| Compound | Symmetry | Case | Functional | Result |
|---|---|---|---|---|
| Ti$_{2}$N | P4$_{2}$/mnm, No. 136 | Cr hopping between interstitial positions | r2SCAN | Cr magnetic moment in the lowest-energy configuration 0 μB; ground-state relaxation volume 9.6 Å^3; closest Cr-Ti contact in the lowest-energy structure 1.94 Å; closest Cr-N contact in the lowest-energy structure 2.16 Å |
| Mo$_{3}$Si | Pm$\bar{3}$n, No. 223 | Cr incorporated on the Si sublattice | optB86b-vdW on r2SCAN geometries | atomic magnetic moment of chromium 1.28 μB |